Q: What does DFT (r2SCAN) give for RuVHf₂ (P4/mmm, #123) (remark: not the ground state)?
A: The B_0 is 158 GPa.